DFT results

Crystal	Case	Method	Remark	Result
one N2 molecule on free-standing monolayer 1H-MoS2 with a vacancy of one Mo and three of its S neighbours (cut from the upper face)	-	RPBE-D3(0) on r2SCAN+rVV10 geometries	r2SCAN+rVV10 missed its lab check on the few such cases measured; the defect has reconstructed, with an atom moved to another site; one such state, which may not be the lowest	energy of the chemisorbed state relative to the free gas molecule 0.167 eV
one CO2 molecule on free-standing monolayer h-BN with a 16-atom hole (four rings, fused as in pyrene) whose 10 rim atoms each carry one H	the relaxed defect's two sides differ, and one is called the upper	RPBE-D3(0) on r2SCAN+rVV10 geometries	r2SCAN+rVV10 missed its lab check on the few such cases measured; partly strain, at r2SCAN+rVV10's lattice constant; only a gas that has settled in a well meets a barrier	potential energy at the permeation saddle point relative to infinite gas–sheet separation -0.214 eV
one Ne atom on free-standing monolayer 1H-MoS2 with a vacancy of one Mo and all its six S neighbours	-	rev-vdW-DF2 on r2SCAN+rVV10 geometries	r2SCAN+rVV10 missed its lab check on the few such cases measured; the empty opening is metastable; partly strain, at r2SCAN+rVV10's lattice constant	potential energy at the permeation saddle point relative to infinite gas–sheet separation 0.41 eV; permeation barrier from the physisorbed state 0.46 eV
one Ar atom on free-standing graphene with a divacancy rebuilt as three pentagons and three heptagons	-	RPBE-D3(0) on r2SCAN+rVV10 geometries	r2SCAN+rVV10 missed its lab check on the few such cases measured; bonds of the sheet break open; the path crosses beside the opening; partly strain, at r2SCAN+rVV10's lattice constant	potential energy at the permeation saddle point relative to infinite gas–sheet separation 20.40 eV; permeation barrier from the physisorbed state 20.48 eV